| crystal | case | functional | remark | result |
|---|---|---|---|---|
| low-density non-crystalline InGaZnO4 (mass density 4.75 g/cm³) | O atom (bonded to 1 In and 2 Ga; 3.18 Å from the defect) at interstitial H (charge -1; as H on metal; nearest metals In at 1.9 Å, Zn at 1.9 Å, In at 2.3 Å, Ga at 3.1 Å and In at 3.3 Å) | LAK on r2SCAN geometries | such values missed their lab check; a learned potential made the glass; usually not the lowest form at this charge; includes a lasting rearrangement of the glass | NQCC C_Q for ¹⁷O 5.69 MHz |
| N-doped stepped Ru(10-15) (one substitutional dopant in the top plane) | off-site relaxation of N | rev-vdW-DF2 | - | h_N above the clean-surface top atomic plane -0.77 Å; off-site relaxation distance of nitrogen 0.89 Å; nearest N–Ru separation 1.96 Å; AIM atomic charge q_N -0.86 e; max. host atom displacement 0.12 Å |
| half-monolayer (2×1) phase of O in triply coordinated sites on Mo(110) | surface Mo atom (bonded to 2 O and 10 Mo, and to S of the adsorbate; 1.1 Å below the adsorbate-free surface's top heavy atom) beside reacted HexSH (split into C6H13S (on Mo) and H (on Mo)), areal coverage of 0.89 per square nanometer | r2SCAN ΔSCF on r2SCAN+rVV10 geometries | its lab check passed, but had no case like this; other products may be lower | BE(Mo 3d5/2) relative to the Fermi edge with single-line experimental calibration 228.33 eV; Mo 3d5/2 core-level shift with respect to the substrate line 0.44 eV; initial-state Mo 3d5/2 chemical shift referenced to the substrate signal 0.53 eV; relaxation contribution to the Mo 3d5/2 chemical shift with respect to the substrate peak -0.09 eV |
| bare TiN (100) substrate | O atom (bonded to C, and to Ti of the surface; accepting an H bond from O) of intact adsorbed acetylacetone (enol), areal coverage of 0.86 per square nanometer | PBEsol ΔSCF on r2SCAN+rVV10 geometries | its lab check passed, but had no case like this | BE(O 1s) relative to the Fermi edge with single-line experimental calibration 531.41 eV |
| gaseous W(PF3)2 | name: bis(trifluorophosphine)tungsten | ωB97M-V//ωB97X-D3(BJ) | - | W 5d weight in the hole orbital created by vertical ionization 76 %; P 3p weight in the hole orbital created by vertical ionization 12 %; F 2p weight in the hole orbital created by vertical ionization 6 %; weight of the vertical-ionisation hole orbital outside the span of the occupied free-atom shells 4 %; r_rms of the orbital vacated on vertical ionisation 1.6 Å |
| otherwise H-covered Si(110) | loss peak (mostly the Si-H stretch of SiH bonded to Ge and two Si) in the infrared difference spectrum (after less before, reacting groups only, field normal to the surface, 20 cm-1 line width) of the step GeH3* → GeH* + H2(g) (at two bonded surface atoms (Ge-GeH3 and Ge-H)), 1.3 nm² cell | r2SCAN+rVV10 | not checked against measurements; this method's intensities are noisy on Si and Ge, and weak ones by twofold or more; the product may have lower forms | IR band strength lost per cell, taken as that of one line with the same peak amplitude 8.5 km/mol |
| α-cristobalite SiO2(101) with 4.9 single silanols per nm² | reaction O-H* + SiH2(NHtBu)2 → O-SiH(NHtBu)2* + H2 (first ligand exchange), 1.63 nm² cell | transition-state theory on rev-vdW-DF2//r2SCAN+rVV10 | r2SCAN+rVV10 missed its lab check on barriers | log10 of the first-order rate constant in s⁻¹ for barrier crossing from the adsorbed state at 100 °C -6.1; log10 of the first-order rate constant in s⁻¹ for barrier crossing from the adsorbed state at 200 °C -2.1; log10 of the first-order rate constant in s⁻¹ for barrier crossing from the adsorbed state at 300 °C 0.5; log10 of the first-order rate constant in s⁻¹ for barrier crossing from the adsorbed state at 400 °C 2.3 |
| slab model of the orthorhombic Pca21 HfO2 (111) surface (free-standing, 4 cation layers) | polarized along c, with OH⁻ and H⁺ bound to the positive and negative surfaces respectively, each at a coverage of 1 per 45 Å² | one-shot HSE06 on r2SCAN+rVV10 orbitals and geometries | not checked against measurements; sensitive to the arrangement of H | ionisation energy minus that of the adsorbate-free film (taken from the bulk valence band edge, mean of both sides) -0.59 eV |